Computed values

Ag2Se (Pnma); HSE06 hybrid DFT (remark: doubtful: it includes the strain energy of another functional's geometry); ΔE relative to P212121: 11.53 meV/atom